Computed values

OH-terminated monoclinic HfO<sub>2</sub>(-111) (2.3 terminal and 2.3 bridging OH nm⁻²), reaction O-H* + MoCl5 → O-MoCl4* + HCl (with that O pulled off the surface), in-plane cell area 1.31 nm², pressure of the gas 10 Pa
functional: transition-state theory on optB88-vdW//r²SCAN+rVV10
remark: r2SCAN+rVV10 missed its lab check on sticking probabilities; a lower path may exist; includes a rearrangement of the surface; other bonds change too; with estimated vibrations
Arrhenius activation energy for reaction from the adsorbed state (250 °C): 1.31 eV
decadic logarithm of the rate coefficient in s⁻¹ for reaction out of the adsorbed state at 250 °C: 0.4

bare TiN(100), inhibitor layer of benzoic acid (bound by PhCOOH → C7H5O2* + ½ H2), 1.78 nm² cell
functional: RPBE//r²SCAN+rVV10
remark: r2SCAN+rVV10 missed its lab check on layers' densities and losses; its electronic state is in doubt
reaction energy per additional molecule on increasing the coverage from 0 to 0.6 nm⁻²: -0.71 eV

amorphous SiO2 with 4.1 OH per nm², dicarbonyl(cyclopentadienyl)cobalt adsorbed on a full inhibitor layer of acetic acid (bound by AcOH + OH* → C2H3O2* + H2O; 3.4 per nm²), less one molecule per cell,, 1.45 nm² cell
functional: rev-vdW-DF2//r²SCAN+rVV10
remark: not checked against measurements; one patch of a glass that a learned potential made; the slab has a lower form
adsorption energy of the intact molecule, negative when bound: -0.61 eV

bare Ru(0001) slab, reaction HfCl4 → HfCl3* + Cl* at a full inhibitor layer of isopropanol (bound by iPrOH → C3H7O* + ½ H2; 3.8 per nm²), in-plane cell area 1.57 nm², pressure of the gas 10 Pa
functional: transition-state theory on rev-vdW-DF2//r²SCAN+rVV10
remark: not checked against measurements; from a constrained structure, not a true saddle; the inhibitors move aside, over an unknown barrier; the top may be a constrained point on the way into the layer; with estimated vibrations
Arrhenius activation energy for reaction from the adsorbed state (250 °C): 0.38 eV
log10 of the back-reaction rate constant in s⁻¹ at 250 °C: -1.6